Computed values

Within LDA, Sc2Ge(100) surface (P4/nmm) (10.1 Å thick film) (remark: doubtful: it includes the strain energy of another functional's geometry) is found to have a surface energy per unit area of 1.49 J/m².
Gd substituting for In in zinc-blende InSb (F-43m) (25% Gd) was studied in r2SCAN, where its total magnetization of the cell equals 7 Bohr magnetons and its maximum site-projected spin moment equals 7.116 Bohr magnetons.
W6Ta5Hf (C2/m) was studied in MS-PBEl, where its electronic density of states near the Fermi level (within about 0.4 eV) equals 0.873 states/eV per atom.
Cu3Ag(110) surface (P4/mmm) (9.5 Å thick film) was studied in HSE12, where its WF equals 4.14 eV.
Neutral H(i) in CuMn2As2O8 (P-1) (26-atom supercell, referenced to the pure elements) was studied in LDA (remark: doubtful: it includes the strain energy of another functional's geometry), where its energy of formation equals -1.00 eV.
Ti(V) in sulvanite-type VCu3Te4 (site fraction 1/4) was studied in SevenNet-l3i5 (machine-learned potential), where its energy of substitution equals -1.25 eV.
Within r2SCAN+rVV10, Fe(Ir) in IrMg4Ca (Pmma) (site fraction 1/4) is found to have an electronic density of states near the Fermi level (within about 0.4 eV) of 0.508 states/eV per atom, a spin polarization near the Fermi level of -3.68 %, a total magnetization of the cell of 2.507 Bohr magnetons and a maximum site-projected spin moment of 2.779 Bohr magnetons.
VNb4TaN6 (R3) was studied in PBEsol+DMFT, where its largest paramagnetic-state d-shell local moment at long times equals 0.151 Bohr magnetons and its maximum equal-time d-shell moment equals 1.672 Bohr magnetons.
A neutral B-on-Ni antisite in HfNi2B2 (I4/mmm) (25-atom cell) was studied in WC, where its electronic density of states near the Fermi level (within about 0.4 eV) equals 0.518 states/eV per atom.
Within SG4, AlAu2Ca (R-3m) (remark: doubtful: it includes the strain energy of another functional's geometry) is found to have an E_f of -0.58 eV per atom.
Within HISS, Zn3Hg2S4Se(010) surface (Cm) (7.9 Å thick film) is found to have a calculated Eg (direct) of 2.847 eV.
Ga(Sn) in SnCdCu2S2Se2 (C2) (site fraction 1/4) was studied in HSE06 (remark: doubtful: the k-mesh, or the interpolation on it, may be too coarse), where its calculated largest gap near EF equals 1.006 eV.